{"compound": "Pt3NiGeSi3", "space_group": "Pm", "method": "PBEsol", "atomic volume [Å³/atom]": 15}
{"compound": "W2S3Se", "space_group": "P3m1", "system": "P = 4.5 GPa", "method": "LDA", "atomic volume [Å³/atom]": 17}
{"compound": "calcium aluminum hafnium oxide (CaAl2HfO6)", "space_group": "Imm2", "method": "PBE", "atomic volume [Å³/atom]": 10}
{"compound": "hafnium zirconium nitride (HfZrN2)", "space_group": "Pmma", "method": "PBE", "atomic volume [Å³/atom]": 12}
{"compound": "LiSbO2", "space_group": "P3m1", "system": "P = 1 GPa", "method": "r2SCAN+rVV10", "remark": "doubtful: it relaxed to a cell whose proportions differ from the given one's by over 8%", "atomic volume [Å³/atom]": 15}
{"compound": "In3GaSe3S", "space_group": "P3m1", "system": "(0001) biaxial strain, ε = -1%", "method": "MACE-MPA-0+D3(BJ) (machine-learned potential)", "atomic volume [Å³/atom]": 28}
{"compound": "barium gallium tantalum oxide (Ba4GaTaO8)", "space_group": "C2/m", "method": "MACE-MPA-0 (machine-learned potential)", "atomic volume [Å³/atom]": 16}
{"compound": "InGa5N4As2", "space_group": "Cm", "system": "uniaxial strain ∥ [010]: -1.5%", "method": "MACE-MPA-0 (machine-learned potential)", "atomic volume [Å³/atom]": 16}